Calculated properties

r²SCAN predicts that the (010) surface of Ba8In8O19 (Cm) (ending in Ba over In2O4, from the bulk band edges) has an electron affinity of 1.62 eV.

HSE06 gives the (010) surface of Zn2P2S6 (C2/m) (ending in ZnS2 over P2S2, from the bulk band edges) an electron affinity of 3.27 eV.

HSE06 predicts that the RbLiBr2 (100) surface (#63) (RbLiBr2 termination above RbLiBr2, from the bulk band edges) has an electron affinity of 1.46 eV.

r2SCAN+U gives the ZnNiP4O12 (11-1) surface (#15) (a half layer of O termination above Zn (out of ZnO), O, PO, O, O, O, PO, P (out of PO) and O, from the bulk band edges) an electron affinity of 4.52 eV.

r²SCAN gives the NiCoCr4S8 (310) surface (#216) (a half layer of S termination above Cr (out of NiCoCr2), a half layer of S, a half layer of Cr2S4, a half layer of S, NiCoCr (out of NiCoCr2), a half layer of S and Cr2S4, from the bulk band edges) an electron affinity of 5.57 eV.

HSE06 gives the ZnBe3Se4 (110) surface (#215) (ZnBeSe2 termination above Se, from the bulk band edges) an electron affinity of 2.73 eV.

HSE06 predicts that the cesium yttrium pyrophosphate (010) surface (#14) (O termination above O, O and O, from the bulk band edges) has an electron affinity of 1.28 eV.

r²SCAN predicts that the orthorhombic dicalcium silicide (001) surface (Ca termination above Si, from the bulk band edges) has an electron affinity of 2.07 eV.

r2SCAN+U predicts that the BaCoF4 (110) surface (#9) (F termination above Ba and F, from the bulk band edges) has an electron affinity of 1.08 eV.

r²SCAN gives the PbTi2O6 (001) surface (#12) (O termination above Ti, from the bulk band edges) an electron affinity of 6.09 eV.

r²SCAN predicts that the (001) surface of CaPdPt2O6 (Cmmm) (ending in half a plane of Pt2O2 over CaPdO4, from the bulk band edges) has an electron affinity of 5.46 eV.

r2SCAN+rVV10 gives the CsCuS4 (010) surface (#19) (S termination above CuS, from the bulk band edges) an electron affinity of 3.04 eV.